First-principles data

Cu<sub>6</sub>Pt<sub>3</sub>Ni<sub>5</sub>Co<sub>2</sub> (No. 1)
functional: PBEsol
magnetic moment per atom: 0.40 μB per atom

NiPd (No. 156)
functional: WC
magnetic moment per atom: 0.51 μB per atom

CoPt8 (I4/mmm), (110) surface, 11.7 Å film
functional: HSE06
magnetic moment per atom: 0.58 μB per atom

CrFe5Ni6 (C2/m), (100) surface, 6.1 Å film
functional: BEEF-vdW
remark: doubtful
magnetic moment per atom: 1.10 μB per atom